ScAlCO in No. 166 (temperature: 600, bands: hse06, carriers: electrons, doping: 19) was studied in phonons at Γ and the response to a field (r2SCAN), where its low-frequency dielectric constant used as input to AMSET equals 21.8 and its effective polar-optical-phonon (POP) energy equals 75 meV.
RbF·H₂O in No. 62 was studied in phonons at Γ and the response to a field (r2SCAN), where its low-frequency dielectric constant used as input to AMSET equals 5.6 and its effective polar-optical-phonon (POP) energy equals 29 meV.
Zn₃SeS₂ in No. 43 was studied in phonons at Γ and the response to a field (r2SCAN+rVV10), where its low-frequency dielectric constant used as input to AMSET equals 8.7 and its effective polar-optical-phonon (POP) energy equals 39 meV.
Within phonons at Γ and the response to a field (r2SCAN), Zn5Te4S in I-4 (temperature: 900, bands: hse06, carriers: electrons, doping: 19) is found to have a low-frequency dielectric constant used as input to AMSET of 10.4 and an effective polar-optical-phonon (POP) energy of 28 meV.